Calculated properties

| Crystal | Symmetry | System | Theory | Density of states within about 0.4 eV of the Fermi energy [states/eV per atom] |
|---|---|---|---|---|
| hexagonal Nb₃S₄ | P6₃/m | O_S center (6-fold site), 1/16 substitution | MS-B86bl | 0.426 |
| cubic AlCuRhTi | F4̄3m | - | PBEsol | 0.692 |
| orthorhombic Pd₂Sc₅As | Fmmm | Pd_Sc⁰ center (11-fold site), 32-atom supercell | PBEsol | 0.920 |
| Sr2PtI | P21/m | - | HSE03 | 0.357 |
| triclinic Mo₂Nb₂S₅Se₃ | P1 | - | r2SCAN+D3(BJ) | 0.534 |
| Ti4ZnGa11 | P4mm | Hf substituting for Ti (site 2 of 4), 12.5% Hf | r²SCAN | 0.277 |
| tetragonal Ti₃Se₂ | I4/mmm | - | HSE06+D3(BJ) | 0.371 |
| tetragonal In₂ZrSc₉ | P4/mmm | Hf_Sc center (site 2 of 4), doped with 11.1% hafnium | AM05 | 1.320 |